Formula  Symmetry  System  Method  Remark  Result  measured
wurtzite CdS(112̄0)  -  8.3 Å film  LDA  -  EA 4.64 eV  CdS (P63mc): electron affinity = 4.5 eV (n-type)
SnGeSi₁₄  P4̄2m  As_Si defect (site 5 of 5), 1 in 28  PET-OMat-S (machine-learned potential)  -  substitution energy 0.34 eV  -
KCuH₃  I4/mcm  Ba_K defect, 1 in 8  r²SCAN  -  unit cell dimension a 5.766 angstrom; unit-cell edge length c 7.071 angstrom; average bond length at the dopant site (12 nearest neighbors) 2.756 angstrom; relative change in mean atomic volume 0.705 %  -
Co₂SbAsS₂(001)  P2₁  17.2 Å film  GGA-PBE  -  E_vac − E_VBM 4.81 eV  -
Ga₄N₃As  Pmm2  -  GFN1-xTB (tight binding)  -  V/N 15.2 Å^3/atom  -
Pb2SnSe3  I4/mmm  (100) surface, 8.6 Å film  optB86b-vdW  doubtful: it includes the strain energy of another functional's geometry  E_surf 0.42 J m⁻²  -
Mo₄S₃Se₄Te  P3m1  V_Mo⁰ defect (site 2 of 4), 48-atom cell, from the pure elements  optB88-vdW  doubtful: it includes the strain energy of another functional's geometry  energy of formation 5.10 eV  -
NaCuAs  P6₃/mmc  Ti_Na defect, 1 in 8  r²SCAN  doubtful  density of electronic states g(E) within roughly 0.4 eV on either side of the Fermi level 0.415 states/eV per atom  -
MnP-type NiSi(001)  Pnma  11.0 Å film  r²SCAN  -  work function 4.48 eV  NiSi (Pnma): work function = 4.82 eV
HfZrN2  P-6m2  P substituting for N (site 2 of 4), 12.5% P  r²SCAN  -  density of electronic states g(E) within roughly 0.4 eV on either side of the Fermi level 0.248 states/eV per atom  -
CoAg  -  (112̄0) thin film, about 8 Å thick ({110} on the underlying cubic axes), with Pd for the outermost Ag  GGA-PBE  -  work function 4.43 eV  -
VRuNb₂O₈  Immm  -  r²SCAN  doubtful: it includes the strain energy of another functional's geometry  formation energy per atom -2.45 eV/atom  -
InAlO3  R3c  (11-20) surface, 10.3 Å film  HSE06@PBE  -  calculated lowest direct band-gap energy E_dir 3.409 eV  -
cubic ZrN  -  Hᵢ⁰ defect, 32-atom cell, Zr-rich  GGA-PBE  -  energy of formation 1.43 eV  -
Sc₂GaIn₃N₆  C2/m  -  LDA  doubtful: it includes the strain energy of another functional's geometry  ΔE_mix vs. R3̄m ScInN₂ and R3̄m GaInN₂ 11.40 meV atom⁻¹  -
FeNi₃B₄  Pm  -  GGA-PBEsol  -  V/N 7.8 Å^3/atom  -
LaY₃Ta₂Nb₂O₁₆  C2  -  MACE-MPA-0 (machine-learned potential)  -  formation energy per atom -3.34 eV/atom  -
Al₄HfZrO₁₀  Amm2  -  r²SCAN  -  mass per unit volume 5.048 g/cm3; average nearest-neighbor distance ⟨dNN⟩ 1.879 angstrom; unit cell dimension a 10.23 angstrom; cell parameter along the b axis 3.633 angstrom; unit-cell edge length c 9.521 angstrom; mean bond length at the Zr site for 6-fold coordination 2.097 angstrom  -
SiO₂(100)  Pna2₁  5.1 Å film  GGA-PBE  -  average nearest-neighbor distance ⟨dNN⟩ 1.638 angstrom; separation of the closest pair of atoms 1.619 angstrom  -
SiGe₇  P4̄3m  -  PET-MAD-S 1.6 (machine-learned potential)  -  formation energy per atom 0.00 eV/atom  -
YRu₃B₂  Cmmm  under -1.6% of biaxial strain in the (10-10) plane  r²SCAN  -  density of electronic states g(E) within roughly 0.4 eV on either side of the Fermi level 0.612 states/eV per atom  -
HfTiSe₂Te₂  P2/m  I_Se defect, 1 in 8  PBE+D3(BJ)  -  substitution energy 0.18 eV  -
Hf₃Ge₂(100)  P4/mbm  7.1 Å film  PET-OMat-S (machine-learned potential)  -  E_surf 2.07 J m⁻²  -
KAu5  P6/mmm  Rb substituting for K, 1 in 6  GGA-PBE  -  unit cell dimension a 5.832 angstrom; unit-cell edge length c 4.515 angstrom; average bond length at the dopant site (18 nearest neighbors) 3.597 angstrom; relative change in mean atomic volume 0.484 %  -
ScSbSeTe₂  R3m  ultrathin sheet, 2 layers  PBE+D3(BJ)  doubtful  work function 5.62 eV  -
SrCaOsH6  F-43m  -  PW91  -  K0 55 GPa  -
Sc₂Pt₃Si₂(010)  Pbam  13.1 Å film  LDA  -  work function 3.92 eV  -
TaWGe2Si2  C2/m  (100) surface, 12.3 Å film  GGA-PBEsol  -  density of electronic states g(E) within roughly 0.2 eV on either side of the Fermi level 0.568 states/eV per atom  -
WMo(100)  Cmmm  9.4 Å film  GGA-PBEsol  -  work function 4.14 eV  -
PtS₂  P3̄m1  S_Pt⁰ defect, 27-atom cell  r2SCAN+rVV10  doubtful: it relaxed to a cell whose proportions differ from the given one's by over 8%  calculated largest gap near EF 0.334 eV; calculated E_gap (HOMO-LUMO) 0.334 eV  undoped PtS2 (P-3m1): band gap = 0.95 eV (layer-type structure)
MgAl  R3̄m  -  GGA-PBEsol  -  V/N 19.1 Å^3/atom  -
ZnSiN₂(112̄0)  R3m  6.1 Å film  LDA  -  average nearest-neighbor distance ⟨dNN⟩ 1.738 angstrom; slab thickness between the outermost nuclei 5.191 angstrom; separation of the closest pair of atoms 1.632 angstrom  -